Simulation summary

According to PET-OMAD-S (machine-learned potential), SrCu2O2 [I41/amd] has a c44 of 19.45 GPa, a highest Γ-point phonon frequency of the simulation cell of 607.9 1/cm, a Voigt-Reuss-Hill Poisson ratio ν_VRH of 0.361, a longitudinal acoustic velocity (polycrystalline average) of 4.353 km/s, a transverse sound velocity vt of the polycrystalline aggregate of 2.029 km/s and an elastic Debye temperature θD of 280.6 K.
According to SevenNet-0 (machine-learned potential), CN₄TaTi₄ [P3m1] has a c44 of 70.14 GPa, a Voigt-Reuss-Hill Poisson ratio ν_VRH of 0.312, a longitudinal acoustic velocity (polycrystalline average) of 8.067 km/s, a transverse sound velocity vt of the polycrystalline aggregate of 4.217 km/s and an elastic Debye temperature θD of 646.3 K.
According to SevenNet-l3i5 (machine-learned potential), CaVO2H [P4/mmm] (remark: not the ground state; doubtful: it relaxed to a cell whose proportions differ from the given one's by over 8%) has a c44 of 22.05 GPa, a Voigt-Reuss-Hill Poisson ratio ν_VRH of 0.387, a longitudinal acoustic velocity (polycrystalline average) of 7.555 km/s, a transverse sound velocity vt of the polycrystalline aggregate of 3.239 km/s and an elastic Debye temperature θD of 485.6 K.
According to PBEsol, ordered Ga₀.₇₅Al₀.₂₅As₀.₅Sb₀.₅ [P3m1] has a c44 of 27.75 GPa, a Voigt-Reuss-Hill Poisson ratio ν_VRH of 0.262, an empirically estimated Vickers hardness of 5.088 GPa, a longitudinal acoustic velocity (polycrystalline average) of 4.520 km/s, a transverse sound velocity vt of the polycrystalline aggregate of 2.568 km/s and an elastic Debye temperature θD of 288.5 K.
According to PET-OMat-S (machine-learned potential), CdSrZn [P4/nmm] (remark: doubtful: it relaxed to a cell whose proportions differ from the given one's by over 8%) has a c44 of 19.04 GPa, a Voigt-Reuss-Hill Poisson ratio ν_VRH of 0.310, a longitudinal acoustic velocity (polycrystalline average) of 3.047 km/s, a transverse sound velocity vt of the polycrystalline aggregate of 1.599 km/s and an elastic Debye temperature θD of 175.5 K.
At the PET-MAD-S 1.6 (machine-learned potential) level, CuLi₅O₂Te [P4/mmm] shows a c44 of 16.50 GPa, a Voigt-Reuss-Hill Poisson ratio ν_VRH of 0.293, a longitudinal acoustic velocity (polycrystalline average) of 4.757 km/s, a transverse sound velocity vt of the polycrystalline aggregate of 2.572 km/s and an elastic Debye temperature θD of 351.1 K.
According to PET-MAD-S 1.6 (machine-learned potential), Be₂S₅Zn₃ [R3m] has a c44 of 37.43 GPa, a Voigt-Reuss-Hill Poisson ratio ν_VRH of 0.278, a longitudinal acoustic velocity (polycrystalline average) of 6.264 km/s, a transverse sound velocity vt of the polycrystalline aggregate of 3.471 km/s and an elastic Debye temperature θD of 443.3 K.
At the PBEsol level, Hg3Zn5S5Se3 [P3m1] shows a c44 of 18.78 GPa, a Voigt-Reuss-Hill Poisson ratio ν_VRH of 0.345, a longitudinal acoustic velocity (polycrystalline average) of 3.914 km/s, a transverse sound velocity vt of the polycrystalline aggregate of 1.905 km/s and an elastic Debye temperature θD of 225.7 K.
At the PET-OMat-S (machine-learned potential) level, Ga₅HfZr₂ [I4mm] (remark: doubtful: the cell is unstable against strain in DFT) shows a c44 of 13.21 GPa, a Voigt-Reuss-Hill Poisson ratio ν_VRH of 0.400, a longitudinal acoustic velocity (polycrystalline average) of 4.027 km/s, a transverse sound velocity vt of the polycrystalline aggregate of 1.644 km/s and an elastic Debye temperature θD of 210.6 K.
At the LDA level, IrPSe [P2₁3] shows a c44 of 101.0 GPa, a Voigt-Reuss-Hill Poisson ratio ν_VRH of 0.247, a longitudinal acoustic velocity (polycrystalline average) of 5.926 km/s, a transverse sound velocity vt of the polycrystalline aggregate of 3.436 km/s and an elastic Debye temperature θD of 450.7 K.
According to PET-OMAD-S (machine-learned potential), Al₂MgSe₄ [I4̄2m] has a c44 of 20.21 GPa and a Voigt-Reuss-Hill Poisson ratio ν_VRH of 0.293.
At the rev-vdW-DF2 level, PdInSn [F-43m] shows a c44 of 25.96 GPa, a Voigt-Reuss-Hill Poisson ratio ν_VRH of 0.356, a longitudinal acoustic velocity (polycrystalline average) of 3.699 km/s, a transverse sound velocity vt of the polycrystalline aggregate of 1.748 km/s and an elastic Debye temperature θD of 207.7 K.
At the MACE-MPA-0 (machine-learned potential) level, Pt4Cu [I4/m] shows a c44 of 83.98 GPa, a Voigt-Reuss-Hill Poisson ratio ν_VRH of 0.372, a longitudinal acoustic velocity (polycrystalline average) of 4.079 km/s, a transverse sound velocity vt of the polycrystalline aggregate of 1.841 km/s and an elastic Debye temperature θD of 250.9 K.
According to PET-MAD-S 1.6 (machine-learned potential), InSn₂Y [P4/mmm] has a c44 of 23.62 GPa, a Voigt-Reuss-Hill Poisson ratio ν_VRH of 0.364, a longitudinal acoustic velocity (polycrystalline average) of 3.201 km/s, a transverse sound velocity vt of the polycrystalline aggregate of 1.481 km/s and an elastic Debye temperature θD of 168.8 K.
According to PET-OMat-S (machine-learned potential), As₂Mg [I4₁22] has a c44 of 21.28 GPa, a highest Γ-point phonon frequency of the simulation cell of 270.1 1/cm and a Voigt-Reuss-Hill Poisson ratio ν_VRH of 0.314.
According to PET-OMat-S (machine-learned potential), AgPtY₂ [P4/mmm] has a c44 of 34.87 GPa, a Voigt-Reuss-Hill Poisson ratio ν_VRH of 0.332, a longitudinal acoustic velocity (polycrystalline average) of 3.724 km/s, a transverse sound velocity vt of the polycrystalline aggregate of 1.869 km/s and an elastic Debye temperature θD of 220.2 K.